At the r2SCAN+SOC level, neutral antisite titanium on the tantalum sublattice (Ti$_\text{Ta}$) (next to 5 Si, 6 Ta and 4 Ti) in Ta$_{5}$Ti$_{5}$Si$_{6}$ (Amm2, #38) (32-atom cell, from the pure elements) shows a formation energy of -0.23 eV.

According to HSE06, a neutral O vacancy (site 5 of 8) in Cd4Sn5GeO16 (P-1) (26-atom cell, from the pure elements) has a formation energy of 2.85 eV.

At the HSE06 level, SnZn$_{2}$AuSr (100) (I4mm, #107) (8.9 Å film) (remark: doubtful) shows a work function of 3.23 eV.

At the PBEsol+DMFT level, ZrCo2Al (Pm-3m) shows a largest lasting moment of a d shell in the paramagnet of 0.365 μB, a largest instantaneous moment of a d shell of 1.437 μB and a mass enhancement of the quasiparticles of 1.586.